the reaction Rh(CH2CHCH2)(CO)2* → Rh(CO)2* + CH2CHCH2* on Si-terminated MnP-type RhSi(011) (axes b < a < c) precovered with 20.2 Rh per nm² (1.58 nm² cell) was studied in r2SCAN+rVV10//rev-vdW-DF2 (remark: the same calculation in rev-vdW-DF2 missed its lab check on clean surfaces' barriers; the surface itself rearranges), where its transition-state energy referenced to the vapor-phase reactant equals -5.01 eV and its transition-state energy relative to that on the clean surface, both referenced to the gas phase equals -2.01 eV.
the reaction Ni(Me-amd)2* → Ni(CH3NC(CH3)NCH2)(Me-amd)* + H* on Ni/Si-terminated NiSi(111) precovered with 2.6 Si per nm² (1.54 nm² cell, Me-amd: N,N'-dimethylacetamidinate) was studied in optB88-vdW//rev-vdW-DF2 (remark: the same calculation in rev-vdW-DF2 missed its lab check on clean surfaces' barriers; the saddle has no imaginary mode on a rigid slab; DFT didn't follow the whole path), where its transition-state energy referenced to the vapor-phase reactant equals -1.45 eV.
Cl loss from SiCl4* to give SiCl3* and Cl* on the Si-terminated (10-12) facet of TaSi2 already carrying 17.7 Ta adatoms per nm² (supercell area of 1.53 nm²) was studied in r2SCAN+rVV10//rev-vdW-DF2 (remark: the same calculation in rev-vdW-DF2 missed its lab check on clean surfaces' barriers; the layer has a lower arrangement that the search missed; the surface itself rearranges; the path may rise further; only an estimate, as no saddle converged; further bonds break past the saddle), where its transition-state energy referenced to the vapor-phase reactant equals -0.91 eV.
the elementary step H2O(ad) → OH(ad) + H(ad) on acac-modified Rh(111) (ligand density 1.9 nm⁻²) (1.57 nm² cell, acac: acetylacetonate) was studied in r2SCAN+rVV10//rev-vdW-DF2 (remark: the same calculation in rev-vdW-DF2 missed its lab check on clean surfaces' barriers; any barrier to entering the layer is left out; the slab's lower magnetic state isn't used), where its transition-state energy referenced to the vapor-phase reactant equals 0.12 eV.